Computed values

A Zn atom (bonded to 4 O; to 5 O without the defect; 2.26 Å from the defect) at an O vacancy holding two H (charge +2; as one H on metal and a hydroxyl; the missing O was bonded to 1 Ga and 3 Zn; nearest metals Ga at 1.7 Å, Zn at 2.3 Å, Zn at 2.8 Å, Zn at 3.0 Å and Zn at 3.4 Å) in amorphous oxide of Ga and Zn in the atomic ratio 1:2 was studied in LAK on r²SCAN geometries (remark: such values missed their lab check; a learned potential made the glass), where its ⁶⁷Zn quadrupolar coupling constant C_Q equals -28.4 MHz.
A Zn atom (bonded to 4 O; 3.27 Å from the defect) at an O vacancy holding two H (charge +2; as one H on metal and a hydroxyl; the missing O was bonded to 4 Zn; nearest metals Zn at 1.9 Å, Zn at 1.9 Å, Zn at 2.1 Å, Zn at 3.2 Å and Zn at 3.4 Å) in amorphous oxide of In and Zn in the atomic ratio 1:3 was studied in r2SCAN (remark: such values missed their lab check; a learned potential made the glass; the sign means little, as η is near 1), where its ⁶⁷Zn quadrupolar coupling constant C_Q equals 12.5 MHz and its EFG asymmetry parameter η equals 0.97.
A Zn atom (bonded to 3 O at 1.90 to 1.94 Å) in amorphous oxide of Ga and Zn in the atomic ratio 1:1 (defect-free, melt-quenched sample 5) was studied in r2SCAN (remark: such values missed their lab check; a learned potential made the glass), where its ⁶⁷Zn quadrupolar coupling constant C_Q equals 49.3 MHz and its EFG asymmetry parameter η equals 0.20.
Within HSE06 on r²SCAN geometries, a Zn atom (bonded to 4 O; 2.32 Å from the defect) at an O vacancy holding two H (charge +2; as one H on metal and a hydroxyl; the missing O was bonded to 4 Zn; nearest metals Zn at 1.7 Å, Zn at 2.0 Å, Zn at 2.2 Å, Zn at 2.6 Å and In at 3.1 Å) in amorphous oxide of In and Zn in the atomic ratio 1:5 (remark: such values missed their lab check; a learned potential made the glass; includes a lasting rearrangement of the glass) is found to have a ⁶⁷Zn quadrupolar coupling constant C_Q of -15.1 MHz.
Within HSE06 on r²SCAN geometries, a Zn atom (bonded to 4 O at 1.91 to 2.10 Å) in amorphous In-Ga-Zn oxide (In:Ga:Zn = 1:3:6) (defect-free, quenched sample 7) (remark: such values missed their lab check; a learned potential made the glass) is found to have a ⁶⁷Zn quadrupolar coupling constant C_Q of 25.7 MHz.
A Zn atom (bonded to 4 O at 1.87 to 2.12 Å) in amorphous oxide of Ga and Zn in the atomic ratio 1:5 (defect-free, melt-quenched sample 7) was studied in HSE06 on r²SCAN geometries (remark: such values missed their lab check; a learned potential made the glass), where its ⁶⁷Zn quadrupolar coupling constant C_Q equals 25.7 MHz.
Within r2SCAN, a Zn atom (bonded to 4 O at 1.88 to 1.98 Å) in amorphous oxide of In and Zn in the atomic ratio 2:1 (defect-free, melt-quenched sample 8) (remark: such values missed their lab check; a learned potential made the glass; the sign means little, as η is near 1) is found to have a ⁶⁷Zn quadrupolar coupling constant C_Q of 15.7 MHz and an EFG asymmetry parameter η of 0.92.
A Zn atom (bonded to 4 O and 1 H; to 5 O without the defect; 2.17 Å from the defect) at interstitial H (charge -1; as H on metal; nearest metals Zn at 1.9 Å, In at 1.9 Å, Zn at 2.1 Å, Zn at 2.2 Å and In at 3.4 Å) in a-InGaZnO (In:Ga:Zn = 2:1:3) was studied in HSE06 on r²SCAN geometries (remark: such values missed their lab check; a learned potential made the glass; usually not the lowest form at this charge; includes a lasting rearrangement of the glass), where its ⁶⁷Zn quadrupolar coupling constant C_Q equals -18.7 MHz.
Within LAK on r²SCAN geometries, a Zn atom (bonded to 5 O; 3.78 Å from the defect) at two interstitial H from a split H2 (charge 0; as one H on metal and a hydroxyl; the metals nearest to either H are Zn at 1.7 Å, Zn at 2.0 Å, In at 2.5 Å, In at 2.6 Å and In at 2.6 Å) in a-InGaZnO (In:Ga:Zn = 5:1:3) (remark: such values missed their lab check; a learned potential made the glass) is found to have a ⁶⁷Zn quadrupolar coupling constant C_Q of 10.4 MHz.